Computed values

Ca₃NiMnO₆ (calcium nickel manganese oxide) (No. 167) was studied in DFT-r2SCAN (remark: not the ground state; doubtful: two programs disagree under PBEsol), where its threshold energy for strong absorption (10 per micrometer) equals 3.310 eV, its reflectivity at 589 nm equals 17.49 % and its RI at 589 nm equals 2.438.